compound	functional	remark	result
non-crystalline (Al$_2$O$_3$)$_{0.551}$(Li$_2$O)$_{0.318}$(SiO$_2$)$_{0.131}$	r2SCAN+rVV10	a learned potential made the glass	mass density 2.63 g/cm3
amorphous As30Se70	r2SCAN+rVV10	a learned potential made the glass	mass density 4.374 g/cm3; elastic modulus 14.403 GPa; average coordination number 2.300; average bond length 2.414 angstrom; energy of formation ΔE$_f$ -0.004 eV/atom
amorphous La66Zr34 oxide	r2SCAN+rVV10	a learned potential made the glass	mass density 5.99 g/cm3
non-crystalline Si$_{0.91}$B$_{0.09}$O$_{0.13}$N$_{1.21}$	r2SCAN+rVV10	a learned potential made the glass	mass density 2.970 g/cm3; elastic modulus 237.713 GPa; average number of nearest neighbors per cation 3.938; average bond length 1.716 angstrom; energy of formation ΔE$_f$ -1.198 eV/atom
amorphous Si64Mg14Zn14Al8 oxide	r2SCAN+rVV10	a learned potential made the glass	mass density 2.788 g/cm3; elastic modulus 77.633 GPa; average number of nearest neighbors per cation 4.071; average bond length 1.747 angstrom; energy of formation ΔE$_f$ -2.837 eV/atom
non-crystalline (B$_2$O$_3$)$_{0.19}$(GeO$_2$)$_{0.274}$(ZrO$_2$)$_{0.274}$(SiO$_2$)$_{0.262}$	r2SCAN+rVV10	a learned potential made the glass	mass density 3.31 g/cm3
amorphous Si78Al22 oxynitride with 55% N	r2SCAN+rVV10	a learned potential made the glass	mass density 2.88 g/cm3
non-crystalline Sb$_{16}$Te$_{49}$S$_{35}$ (at.%)	r2SCAN+rVV10	a learned potential made the glass	mass density 4.903 g/cm3; elastic modulus 19.824 GPa; average coordination number 2.343; average bond length 2.624 angstrom; energy of formation ΔE$_f$ 0.005 eV/atom